{"formula": "reaction Zr(N(CH3)2)2(Cp)* → Zr(N(CH3)2)(Cp)* + N(CH3)2* on Al-terminated D023-ZrAl3(110)", "xc": "rev-vdW-DF2", "TS Zr···N distance (bond cleavage) [angstrom]": 3.86, "transition-state imaginary-mode wavenumber with immobile slab atoms, sign dropped [cm-1]": 69, "net Bader charge on the adsorbate in the activated complex [e]": -0.77, "ΔE_ZPE‡ for the forward reaction [eV]": -0.07}